Task: estimate the r2SCAN meta-GGA result for MgCd2HgSe4 (space group P3m1).
Answer: hole mass (harmonic mean over directions) 0.245 m_e, shear modulus (Hill average) 15.04 GPa, Young's modulus (Hill average) 41.07 GPa, elastic constant C11 72.02 GPa and elastic constant C12 43.53 GPa

Task: estimate the DFT-LDA result for In2Sc3GaN6 (space group Pm, monoclinic).
Answer: hole mass (harmonic mean over directions) 0.490 m_e

Task: estimate the HSE06 hybrid DFT result for In2Sc3BN6 (space group Pm, monoclinic) (remark: doubtful).
Answer: hole mass (harmonic mean over directions) 0.721 m_e

Task: estimate the r2SCAN meta-GGA result for SrCuSF (space group P4/nmm) (-2.4% uniaxial strain along [001]) (remark: doubtful).
Answer: hole mass (harmonic mean over directions) 1.037 m_e

Q: What does r²SCAN-L give for AgYIn2I6 (space group R3, rhombohedral) (remark: doubtful)?
A: The hole mass (harmonic mean over directions) is 1.582 m_e.

Task: estimate the mBJ result for FrAg2CuSe2 (space group C2/m, monoclinic).
Answer: hole mass (harmonic mean over directions) 0.886 m_e

Task: estimate the r2SCAN meta-GGA result for NaAg3HfTe4 (space group P-43m, cubic).
Answer: hole mass (harmonic mean over directions) 0.507 m_e, shear modulus (Hill average) 7.38 GPa, Young's modulus (Hill average) 20.42 GPa, elastic constant C11 42.99 GPa and elastic constant C12 22.16 GPa

Q: What does DFT-LDA give for Zn3Al2O6 (space group R3m, rhombohedral)?
A: The hole mass (harmonic mean over directions) is 1.244 m_e.

Q: What does SOGGA give for Sn3Br2I4 (space group P-3m1, trigonal)?
A: The hole mass (harmonic mean over directions) is 3.228 m_e.

Task: estimate the DFT (PBEsol) result for Ca4H6BrCl (space group C2/m, monoclinic) (-1.5% [010] uniaxial strain).
Answer: hole mass (harmonic mean over directions) 0.205 m_e, energy relative to the unstrained cell 0.934 meV/atom and uniaxial stress, positive in tension -1.158 GPa

Q: What does r²SCAN+rVV10 give for Ge2ZrF8 (space group C2/m) (+0.5% uniaxial strain along [010]) (remark: doubtful)?
A: The hole mass (harmonic mean over directions) is 1.572 m_e.

Q: What does MS-PBEl give for Cd3Zn3Se5Te (space group P3m1)?
A: The hole mass (harmonic mean over directions) is 0.283 m_e.